DFT results

With r2SCAN, we obtain for an In atom (bonded to 6 O; to 5 O without the defect; 2.65 Å from the defect) at interstitial H (charge +1; as a hydroxyl; nearest metals In at 2.6 Å, In at 2.7 Å, Ga at 3.0 Å, Ga at 3.0 Å and Zn at 3.4 Å) in amorphous InGaZnO4 (a-InGaZnO4) (remark: not checked against measurements; a learned potential made the glass; without the cell's charged background, about 0.2 eV higher per unit of positive charge; with the core hole its sign may differ) an initial-state indium 1s core-electron binding energy minus its mean value in the film without defects of 0.26 eV and an initial-state In 1s core-level shift (CLS) from the same atom's binding energy in the pristine structure of 0.18 eV.